Simulation summary

Task: estimate the LDA result for a dilute V solute in Hf5N2 (space group C2/c).
Answer: ΔH_sol(V on Hf site) 0.85 eV, enthalpy of solution of V substituting for Hf at the solubility limit 0.86 eV and misfit volume of substitutional vanadium on the hafnium sublattice -6.1 Å³